Compound  System  Theory  Remark  Initial-state contribution to the Be 1s core-level shift relative to substitutional Be on the Ga site in charge state -1 [eV]  Final-state relaxation contribution to the Be 1s BE shift (reference: Be on the Ga sublattice at charge -1) [eV]
hexagonal GaN  Be interstitial defect, charge +2, atom: Be with 3 N at 1.68 Å and 6 Ga at 2.26 to 2.60 Å, part of the defect  r²SCAN ΔSCF  such values missed their lab check, which had only other elements; functionals differ on Be's initial-state shifts  2.79  -0.03